DFT results

crystal & functional & ΔS$_{TS}$ (298 K, 1 bar, singlet, step 2 of 2, vs. separated reactants) [J/(mol K)] & zero-point energy contribution to the transition-state enthalpy relative to the separated reactants (singlet pathway, step 2 of 2) [kJ mol⁻¹] \\
\hline
the gas-phase ligand exchange WH(O)2Cl + AlH3 → WH2(O)2 + AlH2Cl & ωB97X-D3(BJ) & -150.5 & 12.8 \\